First-principles data

According to DFT (r2SCAN), the (010) surface of Ti$_{2}$V$_{3}$C$_{4}$ [#12] has a work function of 4.0 eV.
According to DFT (r2SCAN), the (10$\bar{1}$0) surface of NiAs-type titanium monoantimonide has a surface energy of 1.1 J m-2.
According to HSE06 with spin-orbit coupling where it matters, at 300 K, ullmannite-type IrSbSe [#198] (carriers: electrons) has a m*$_{DOS}$,e (HSE06) of 3.69 m₀.
According to DFT (r2SCAN), Ni3Cu13 [Im-3m] has a magnetic moment of 0.0 μB/atom.
According to r²SCAN+U, BaCuB$_{2}$O$_{5}$ [#5] (remark: the magnetic order is undecided) has a largest local moment of 0.70 Bohr magnetons, a spontaneous magnetization of 0.098 T and an energy of the lowest non-ferromagnetic order relative to the ferromagnetic state of 0.0 meV per magnetic atom.
According to hybrid DFT (HSE06), Zn$_{2}$Sn$_{2}$SbP$_{3}$ [#5] has a calculated E$_{gap}$ of 1.1 eV.
At the r²SCAN, for the best-conducting or the mean polarisation level, NaPt6Ge4 [P-6m2] (wavelength: 633, thickness: 10) (remark: above a zero of ε1 at 0.90 eV that is too damped to count) shows a lowest plasmon energy for the electric field along the most conductive direction or averaged over directions of 17.06 eV.
At the r²SCAN+rVV10 level, YI2Cl [C2/m] shows a compression modulus of 10 GPa.